First-principles data

Formula & Symmetry & Functional & Calculated lowest direct bandgap [eV] \\
\hline
HfTiO4 & C2 & hybrid DFT (HSE06) & 4.449 \\